Crystal; Symmetry; Case; Functional; Remark; Result
LaSi2; #141; jump of one host Si atom into a neighboring Si vacancy, 2.44 Å hop along (-0.5, 0, 0.08) in fractional coordinates; LAK + a wind-force scattering model; "the same calculation in r2SCAN missed its lab check; its sign is often wrong in transition metals"; electromigration wind-force coefficient K, Z*_wind × ρ, with j parallel to the jump vector (negative = force in the direction of electron flow) -250 μΩ-cm
MoSi2; #139; jump of one host Si atom into a neighboring Si vacancy, 2.58 Å hop along (0, 0, 0.33) in fractional coordinates; r2SCAN + a wind-force scattering model; "this method missed its lab check; the scattering model may not suit this case; may be far off, as the crystal has few carriers; its sign is often wrong in transition metals"; electromigration wind-force coefficient K, Z*_wind × ρ, with j parallel to the jump vector (negative = force in the direction of electron flow) 27 μΩ-cm
Au; #225; jump of one solute Ta atom into a neighboring Au vacancy, 2.92 Å hop along (0, 0.5, 0.5) in fractional coordinates; RPBE + a wind-force scattering model; "the same calculation in r2SCAN missed its lab check; may depend on the cell's size"; electromigration wind-force coefficient K, Z*_wind × ρ, with j parallel to the jump vector (negative = force in the direction of electron flow) -734 μΩ-cm
Ru; #194; jump of one solute Nb atom into a neighboring Ru vacancy, 2.7 Å hop along (1, 1, 0) in fractional coordinates; r2SCAN + a wind-force scattering model; "this method missed its lab check; its sign is often wrong in transition metals"; electromigration wind-force coefficient K, Z*_wind × ρ, with j parallel to the jump vector (negative = force in the direction of electron flow) 108 μΩ-cm
Ag; #225; jump of one solute Sb atom into a neighboring Ag vacancy, 2.9 Å hop along (0, 0.5, 0.5) in fractional coordinates; RPBE + a wind-force scattering model; the same calculation in r2SCAN missed its lab check; electromigration wind-force coefficient K, Z*_wind × ρ, with j parallel to the jump vector (negative = force in the direction of electron flow) -619 μΩ-cm
RhSi; #62; jump of one host Si atom into a neighboring Si vacancy, 3.62 Å hop along (0.13, -0.5, -0.5) in fractional coordinates; LAK + a wind-force scattering model; "the same calculation in r2SCAN missed its lab check; may be far off, as the crystal has few carriers; its sign is often wrong in transition metals"; electromigration wind-force coefficient K, Z*_wind × ρ, with j parallel to the jump vector (negative = force in the direction of electron flow) 606 μΩ-cm
Cu; Fm-3m; jump of one solute In atom into a neighboring Cu vacancy, 2.53 Å jump with fractional vector 0, 0.5, 0.5; r2SCAN + a wind-force scattering model; this method missed its lab check; electromigration wind-force coefficient K, Z*_wind × ρ, with j parallel to the jump vector (negative = force in the direction of electron flow) -104 μΩ-cm
Re2Al; #139; jump of one host Al atom into a neighboring Al vacancy, 2.98 Å hop along (-1, 0, 0) in fractional coordinates; PBEsol + a wind-force scattering model; "the same calculation in r2SCAN missed its lab check; the calculated sign isn't robust; its sign is often wrong in transition metals"; electromigration wind-force coefficient K, Z*_wind × ρ, with j parallel to the jump vector (negative = force in the direction of electron flow) 17 μΩ-cm
OsSi; #221; jump of one host Os atom into a neighboring Os vacancy, 2.94 Å hop along (1, 0, 0) in fractional coordinates; LAK + a wind-force scattering model; "the same calculation in r2SCAN missed its lab check; the scattering model may not suit this case; its sign is often wrong in transition metals"; electromigration wind-force coefficient K, Z*_wind × ρ, with j parallel to the jump vector (negative = force in the direction of electron flow) -637 μΩ-cm
Ir; #225; jump of one solute Ti atom into a neighboring Ir vacancy, 2.72 Å hop along (0, 0.5, 0.5) in fractional coordinates; PBEsol + a wind-force scattering model; "the same calculation in r2SCAN missed its lab check; its sign is often wrong in transition metals"; electromigration wind-force coefficient K, Z*_wind × ρ, with j parallel to the jump vector (negative = force in the direction of electron flow) 95 μΩ-cm
W; #229; jump of one solute Cr atom into a neighboring W vacancy, 2.74 Å hop along (0.5, 0.5, 0.5) in fractional coordinates; RPBE + a wind-force scattering model; "the same calculation in r2SCAN missed its lab check; the functionals differ widely; its sign is often wrong in transition metals"; electromigration wind-force coefficient K, Z*_wind × ρ, with j parallel to the jump vector (negative = force in the direction of electron flow) -213 μΩ-cm
Al; #225; jump of one solute Ti atom into a neighboring Al vacancy, 2.83 Å hop along (0, 0.5, 0.5) in fractional coordinates; RPBE + a wind-force scattering model; the same calculation in r2SCAN missed its lab check; electromigration wind-force coefficient K, Z*_wind × ρ, with j parallel to the jump vector (negative = force in the direction of electron flow) -704 μΩ-cm
TaSi2; #180; jump of one host Ta atom into a neighboring Ta vacancy, 3.24 Å hop along (0.5, 0, -0.33) in fractional coordinates; r2SCAN + a wind-force scattering model; "this method missed its lab check; its sign is often wrong in transition metals"; "electromigration wind-force coefficient K, Z*_wind × ρ, with j parallel to the jump vector (negative = force in the direction of electron flow) -393 μΩ-cm; electron-wind coefficient K = Z*_wind ρ for current along c (negative for a push along the electron flow) -477 μΩ-cm; electromigration wind-force coefficient K, Z*_wind·ρ, current ⊥ c (negative when the force is along the electron flow) -323 μΩ-cm"
Mo5Si3; #140; jump of one host Mo atom into a neighboring Mo vacancy, 2.86 Å hop between equivalent Mo 16k sites, jump vector (0, 0.15, -0.5) in fractional coordinates; PBEsol + a wind-force scattering model; "the same calculation in r2SCAN missed its lab check; its sign is often wrong in transition metals"; electromigration wind-force coefficient K, Z*_wind × ρ, with j parallel to the jump vector (negative = force in the direction of electron flow) -220 μΩ-cm